Calculated properties

amorphous ternary oxide containing indium and zinc in a mole ratio of 1 to 5, Zn atom (bonded to 5 O; to 4 O without the defect; 3.14 Å from the defect) at an O vacancy (charge +2; the missing O was bonded to 1 In and 2 Zn; nearest metals In at 2.1 Å, Zn at 2.3 Å, Zn at 2.4 Å, Zn at 3.1 Å and Zn at 3.1 Å) | r2SCAN (remark: such values missed their lab check; a learned potential made the glass) | ⁶⁷Zn quadrupolar coupling constant C_Q: 19.4 MHz | electric-field-gradient (EFG) asymmetry η: 0.67
amorphous In-Ga-Zn oxide (In:Ga:Zn = 2:1:3), Zn atom (bonded to 4 O at 1.97 to 2.02 Å), defect-free, quenched sample 5 | LAK on r²SCAN geometries (remark: such values missed their lab check; a learned potential made the glass; the sign means little, as η is near 1) | ⁶⁷Zn quadrupolar coupling constant C_Q: 12.1 MHz
amorphous ternary oxide containing indium and zinc in a mole ratio of 1 to 2, Zn atom (bonded to 4 O; to 5 O without the defect; 3.53 Å from the defect) at interstitial H (charge -1; as a hydroxyl; nearest metals Zn at 2.7 Å, In at 2.7 Å, Zn at 2.8 Å, Zn at 3.1 Å and Zn at 3.1 Å) | LAK on r²SCAN geometries (remark: such values missed their lab check; a learned potential made the glass; it may ionize in a larger cell; metals trap two of the electrons, and in HSE06 such forms are almost never as stable as charge +1; includes a lasting rearrangement of the glass) | ⁶⁷Zn quadrupolar coupling constant C_Q: -9.8 MHz
amorphous ternary oxide containing gallium and zinc in a mole ratio of 1 to 5, Zn atom (bonded to 4 O; 3.31 Å from the defect) at interstitial H (charge -1; as a hydroxyl; nearest metals Zn at 2.4 Å, Zn at 2.4 Å, Zn at 2.5 Å, Ga at 2.6 Å and Zn at 2.8 Å) | HSE06 on r²SCAN geometries (remark: such values missed their lab check; a learned potential made the glass; metals trap two of the electrons, and in HSE06 such forms are almost never as stable as charge +1) | ⁶⁷Zn quadrupolar coupling constant C_Q: 18.8 MHz